formula, space group, theory, remark, ΔE_mix vs. P-3m1 Ba3SrNb2O9 and P-3m1 Ba3SrTa2O9 [meV atom⁻¹]
Ba3SrTaNbO9, P3m1, MACE-MPA-0 (machine-learned potential), doubtful: the cell and its end members may not have kept one structure, -0.911